Calculated properties

Compound	Space group	Functional	Formation energy per atom [eV/atom]
LiGeSbTe3	P3m1, No. 156	r2SCAN+rVV10	-0.3
ZrNb5C5	Cm	r2SCAN	-0.8